Calculated properties

Se3TeZn4(110) surface in I-42m, #121, against: ZnSe by r2SCAN+rVV10 -> ionization potential (semilocal DFT) 5.78 eV, semi-local DFT electron affinity (EA) 4.04 eV